Simulation summary

At the PBE+D4 level, a neutral Al-on-Sb antisite in In3AlAs3Sb in R3m (32-atom cell, from the pure elements) (remark: doubtful: it includes the strain energy of another functional's geometry) shows a ΔE_f of 1.18 eV.
At the GGA-PBEsol level, the (11-20) surface plane of wurtzite CdTe in P63mc, no. 186 (9.2 Å thick film) shows an EA of 3.77 eV. Experiment gives CdTe (cubic, F-43m) an electron affinity of 4.28 eV.
According to r²SCAN, Zr2TiHfO8 in Fmm2, no. 42 has a computed largest energy gap near the Fermi level of 3.909 eV and a computed electronic gap between occupied and empty levels of 3.909 eV.
According to HSE, the (11-20) surface of HgZnTe2 in R3m (6.7 Å film) has a computed min. direct gap of 1.826 eV.
According to r²SCAN, Al_Cd in PbCdLi2 in Fm-3m, no. 225 (1/8 substitution) has a substitution energy of 0.48 eV.
At the GGA-PBE level, In_Si in epsilon-FeSi-type NiSi (with 25% indium) shows an average DOS within approximately ±0.4 eV of the Fermi level of 0.390 states/eV per atom.
According to SevenNet-l3i5 (machine-learned potential), FeCoB2 in Amm2 has a lowest zone-centre optic mode frequency (negative when imaginary) of 204.9 1/cm.
At the PET-OMAD-S (machine-learned potential) level, NiVF in R3m, no. 160 shows an incompressibility of 176 GPa.
At the r²SCAN+D4 level, a two-dimensional structure of Sb2SSeTe in R3m, no. 160 (1-layer-thick film) (remark: doubtful) shows a VBM depth below vacuum of 5.96 eV.
According to r²SCAN+D3(BJ)-ATM, the (100) surface plane of ZnHg2TeS2 in Imm2, no. 44 (8.6 Å thick film) has an EA of 4.26 eV.
At the GGA-PBEsol level, the (11-20) surface plane of CdSiNSb in P3m1, no. 156 (7.8 Å thick film) shows a VBM depth below vacuum of 4.86 eV.
According to WC, SnMnCu2 in Cmcm, no. 63 has a computed band gap E_g of 0.00 eV.